First-principles data

According to DFT (PBEsol), a (001) slab of Nb1 Ni1 O4 in No. 13 (film 5.0 angstroms in thickness) has a total magnetic moment per atom of 0.17 μB per atom.
According to DFT (PBE), a neutral Ge vacancy in TiNbSiGe in Cm (32-atom cell) has an average DOS within approximately ±0.4 eV of the Fermi level of 0.587 states/eV per atom.